Calculated properties

Q: What does PBEsol on HSE06 geometries give for the Ga–vacancy pair in Ge (at the measured lattice, charge 0, spin 1/2, about Cs symmetry, nucleus: Ge with 4 Ge at 2.45 to 2.48 Å, 5.91 Å from the atom with the most spin, mean of 2 alike) (remark: sensitive to the k-mesh; rough, as it's sensitive to the k-mesh; the isotropic part lacks core polarization)?
A: The isotropic ⁷³Ge hyperfine coupling a is -11.9 MHz and the axial ⁷³Ge hyperfine coupling b (A∥ = a + 2b) is -0.82 MHz.

Task: estimate the r2SCAN on HSE06 geometries result for a Cr-on-Ge substitution in argutite (GeO2) (charge 0, spin 1, about D2h symmetry, nucleus: Ge with 6 O at 1.87 to 1.91 Å, 3.43 Å from the atom with the most spin, mean of 4 alike) (remark: the isotropic part lacks core polarization).
Answer: isotropic ⁷³Ge hyperfine coupling a -2.07 MHz and axial ⁷³Ge hyperfine coupling b (A∥ = a + 2b) -0.15 MHz